Q: What does PBEsol give for cubic K2Sn2O3 (+0.8% equibiaxial strain in (111)) (remark: doubtful)?
A: The electron effective mass is 0.61 m_0.

Q: What does PBE+D3(BJ) give for ordered W0.25Mo0.75S2 in Imm2, #44 (+1.6% equibiaxial strain in (010))?
A: The direction-averaged hole mass mh (harmonic mean) is 0.636 m_0, the ΔE vs. the undeformed cell is 7.350 meV/atom and the avg. in-plane stress (+ = tension) is 4.348 GPa.

Q: What does PBEsol give for ZrMoN2 in P4/mmm, #123 (keeping the ZrTiN2 lattice)?
A: The mean nearest-neighbour distance is 2.198 angstrom and the Mo-site bond length averaged over the 6 nearest neighbours is 2.201 angstrom.

Q: What does PBEsol give for MoGa4 in Immm?
A: The maximum distance from Mo to its first-shell neighbors is 2.822 angstrom.